r2SCAN molecular dynamics run on Si(100)-(2×1) surface with all dimers doubly occupied by Br (one per dimer atom), one impact of a neutral 25 eV Ar atom, incident along the normal, aimed at a point 0.1 Å from the highest atom, which is Br, on a line that passes 0.10 Å from Br 2.1 Å above the top and 0.70 Å from Si at the top, slab at 0 K, at the moment of the greatest force on the projectile (remark: one trajectory, not a mean) finished: force on the projectile = 53.3 eV/Å, distance from the projectile to the nearest Br atom = 1.56 Å, depth of the projectile (below the host's highest atom, negative above it) = -3.50 Å, kinetic energy of the projectile = 1.68 eV
optB88-vdW//r2SCAN+rVV10 run on a-TiO2 (4.1 OH/nm²), reaction O-H* + HfCpCl3 → O-HfCl3* + CpH (HfCpCl3 = trichloro(cyclopentadienyl)hafnium), 1.46 nm² cell (remark: r2SCAN+rVV10 missed its lab check on barriers; one patch of a glass that a learned potential made) finished: activation barrier (from the adsorbed state) = 0.99 eV, transition-state energy (relative to the separated reactants) = -0.71 eV
r2SCAN on HSE06 geometries run on IGZO in #10, Li_Zn-F_O complex, Ga and Zn ordered in rows, charge +1, spin 1/2, on the O site with 3 In and 1 Zn at a mean 2.12 Å, about Cs symmetry, nucleus: In with 6 O at 2.14 to 2.24 Å, 4.58 Å from the atom with the most spin, mean of 2 alike (remark: the sign means little, as η is near 1) finished: quadrupole coupling eQVzz/h of ¹¹⁵In = 156 MHz
GGA-PBEsol run on monoclinic (P21/c) Hf0.5Zr0.5O2 where La and Ge occupy 12.5% and 6.25% of the cation sites and compensating vacancies occupy 3.12% of the O sites, stress-free, one quasi-random Hf13Zr13La4Ge2O62 cell finished: mean static permittivity (at fixed strain) = 21.2, lowest principal static permittivity (at fixed strain) = 17.9, middle principal static permittivity (at fixed strain) = 22.4, highest principal static permittivity (at fixed strain) = 23.2
r2SCAN+rVV10 run on a-SiO2 (4.1 OH/nm²), etch step (*O)3SiF + CHF3(g) → (*O)2SiF2 + *OCHF2 (CHF3 breaking the Si-O back bond), at the Si that starts bonded to F at 1.58, O at 1.60, O at 1.61 and O at 1.63 Å, whose 1.63 Å bond breaks, 1.45 nm² cell (remark: one patch of a glass that a learned potential made; one site of one small amorphous model; the reference surface relaxed to a lower form; the saddle may be that of another motion; the surface is metastable, as it has a lower form; charges from the smooth valence density) finished: Bader charge of the reacting O atom at the transition state = -1.61 e, Bader charge of the reacting Si atom at the transition state = 3.27 e, Bader charge of the reacting C atom at the transition state = 1.59 e, Bader charge of the reacting F atom at the transition state = -0.83 e
a collision-limit estimate on ωB97M-V//PBE0-D3(BJ) run on the gas-phase reaction NbBr5 → NbBr4 + Br (remark: not checked against measurements; unsure, as CCSD(T) disagrees) finished: log10 of an upper bound on the high-pressure rate constant in s⁻¹ (200 °C) = -2.8, log10 of an upper bound on the high-pressure rate constant in s⁻¹ (300 °C) = 0.6, log10 of an upper bound on the high-pressure rate constant in s⁻¹ (400 °C) = 3.0
r2SCAN+rVV10 run on boron-doped wurtzite Ga0.75Sc0.25N (12.5% of cation sites), stress-free, one quasi-random Ga30Sc12B6N48 cell finished: effective coordination number of Ga = 3.9, mean bond length of Ga = 1.949 Å, effective coordination number of B = 3.2, mean bond length of B = 1.549 Å, effective coordination number of Sc = 4.0, mean bond length of Sc = 2.082 Å
r2SCAN + a wind-force scattering model run on niobium in #229, Ti solute–vacancy exchange jump into a neighboring Nb site, 2.86 Å jump with fractional vector 0.5, 0.5, 0.5 (remark: this method missed its lab check; its sign is often wrong in transition metals) finished: electron-wind coefficient K, the wind's effective charge times the resistivity (negative if pushed along the electron flow) (current along the jump) = 66 μΩ cm
rev-vdW-DF2//r2SCAN+rVV10 run on W (110), bare, reaction AlMe3 → AlMe2* + Me* (AlMe3 = trimethylaluminium) at a full inhibitor layer of (dimethylamino)trimethylsilane (bound by SiMe3(NMe2) → SiC5H14N* + ½ H2; 2.0 per nm²), less one molecule per cell,, 1.48 nm² cell (remark: not checked against measurements) finished: transition-state energy (relative to the separated reactants) = -1.78 eV, activation barrier (from the adsorbed state) = 0.08 eV, reaction energy (from the separated reactants to the adsorbed products) = -2.32 eV
RPBE//rev-vdW-DF2 run on reaction Ni(cyclo[CCHCHCHCH])* → Ni* + cyclo[CCHCHCHCH]* on Ni/Si-terminated NiSi(111) (remark: the saddle is mainly another motion than the bond's breaking) finished: activation barrier from the adsorbed reactant = 0.96 eV
CCSD(T)//ωB97X-D3(BJ) run on gaseous SiMeCl3, name: trichloro(methyl)silane (remark: not checked against measurements) finished: vertical ionization energy = 11.73 eV, adiabatic ionization energy = 10.80 eV, anion vertical detachment energy = 2.43 eV
ωB97M-V/SMD//B3LYP-D4 with 12 explicit outer waters run on aqueous-phase ligand exchange [Ni(H2O)6]²⁺ + C6H6NO6³⁻ → [Ni(C6H6NO6)(H2O)2]⁻ + 4 H2O, ligand, in any protonation state: nitrilotriacetate (remark: this method missed its lab check; the method's mean absolute error on like measurements is 1.8 log units) finished: log10 of the binding constant at 25 °C = 19.9, standard Gibbs energy of reaction at 25 °C = -113.6 kJ/mol
r2SCAN+rVV10 run on a single Ru adatom on Cu(100) with Mn in a quarter of its top layer (remark: this method missed its lab check on metal adatoms; functionals disagree on its spin; the added element's arrangement is assumed) finished: adsorption energy from the free atom (negative if bound) = -4.122 eV
transition-state theory on ωB97M-V//r2SCAN+rVV10 run on amorphous Si3N4 with 4.3 NH2 and 4.3 NH per nm², H2O adsorbed on a full inhibitor layer of hexafluoroacetylacetone (enol) (bound by Hhfac + NH2* → C5HO2F6* + NH3; 1.7 per nm²), 1.16 nm² cell (remark: r2SCAN+rVV10 missed its lab check on layers' densities and losses; one patch of a glass that a learned potential made; the slab has a lower form) finished: log10 of the rate constant of molecular desorption in s⁻¹ (150 °C) = 12.6
HSE06+D3(BJ) run on an O dangling bond (backed by one Hf) near the interface of amorphous HfO2 on monolayer WSe2, 1.3 Å into the amorphous HfO2 from interface 1 (remark: one site in one model; this method missed its lab check) finished: effective correlation energy U (charge 0) = -0.38 eV
binary-encounter-Bethe (BEB) theory on Hartree-Fock orbitals with an ωB97M-V threshold run on gaseous TiPhCl3, name: trichloro(phenyl)titanium (remark: not checked against measurements; Hartree-Fock's electronic state may differ from DFT's) finished: total electron-impact ionization cross section at 70 eV = 23.7 Å², total electron-impact ionization cross section at 100 eV = 23.0 Å², total electron-impact ionization cross section at 200 eV = 18.3 Å², total electron-impact ionization cross section at 500 eV = 10.7 Å², total electron-impact ionization cross section at 1000 eV = 6.48 Å²
r²SCAN run on excess hydrogen atom in a-TiN, in one cell, at the highest saddle of the easiest endless path, with nearby atoms N 1.31, N 1.37, Ti 2.07, Ti 2.13, Ti 2.36, Ti 2.54, Ti 2.58 Å away, without zero-point energy (remark: not checked against measurements; for H in metallic glasses such barriers are mostly above the measured ones; a learned potential made the glass) finished: activation energy of permeation (per atom, from H2 gas) = 1.33 eV, activation energy of diffusion = 2.05 eV
optB88-vdW//rev-vdW-DF2 run on Ta(NH2)Br* dissociation to Ta(NH2)* + Br* over ε-TaN(10-11) with N termination (remark: the same calculation in rev-vdW-DF2 missed its lab check) finished: activation barrier from the adsorbed reactant = 0.61 eV
HSE06 + Boltzmann transport with a constant mean free path run on K2Cu5Te5 in #63, r2SCAN structure, axes a < b < c (remark: not checked against measurements; without dispersion, so weakly bound layers or chains may lie too far apart) finished: transverse orbital magnetoresistance Δρ/ρ (averaged over three axes, with field times mean free path at 100 T nm) = 0.61 %, transverse orbital magnetoresistance Δρ/ρ (averaged over three axes, with field times mean free path at 1000 T nm) = 38 %, longitudinal orbital magnetoresistance Δρ/ρ (averaged over three axes, with field times mean free path at 100 T nm) = 0.22 %, longitudinal orbital magnetoresistance Δρ/ρ (averaged over three axes, with field times mean free path at 1000 T nm) = 3.8 %
LDA run on halite-structured AlN with a cation-site Ca occupancy of 8.33% and an anion-site O occupancy of 8.33%, stress-free, one quasi-random Al44Ca4N44O4 cell (remark: the same calculation in HSE06 missed its lab check) finished: theoretical band gap (counting any defect levels) = 3.70 eV
rev-vdW-DF2 run on decomposition of MoCl5* to MoCl4* + Cl* over silicon-terminated tetragonal MoSi2(112) with preadsorbed hydrogen (7.3 atoms/nm²), 1.24 nm² cell (remark: this method missed its lab check on clean surfaces' barriers; the surface itself rearranges; the layer rearranges into a higher form than its reference, and a lower one may exist) finished: energy of the transition state relative to the gas-phase reactant = -1.92 eV
ωB97X-D3(BJ) run on gaseous Al((CH3)3CNH)(CH3)2 finished: dipole moment = 0.59 D
rev-vdW-DF2 run on Ti-on-S defect at an inner S position in a single layer of TiS3 in vacuum (remark: a carrier spreads over the cell; such values missed their lab check) finished: transition level above valence band (+2/+1) = -0.47 eV, transition level below conduction band (+2/+1) = 0.77 eV, transition level relative to the vacuum level (+2/+1) = -6.05 eV
HSE06 ΔSCF run on a-HfO2-coated a-SiO2, Hf atom (bonded to 5 O at 1.94 to 2.15 Å; 2.2 Å from the defect's centre; 0.8 Å into the amorphous HfO2 from the interface) at an O vacancy (charge +1; spin moment 1 μB; 2.7 Å into the amorphous HfO2 from the interface) in a stack (remark: atoms' shifts narrowly missed their lab check; one small model of the interface; the mean of any spin-split line; includes a wider rearrangement of the stack; includes a move of the unpaired electrons, which photoemission may not show; the frozen core made Hf's shifts 21% too large in test molecules) finished: core-level Hf 4f binding-energy shift (relative to the mean line inside the amorphous HfO2 without the defect) = -0.31 eV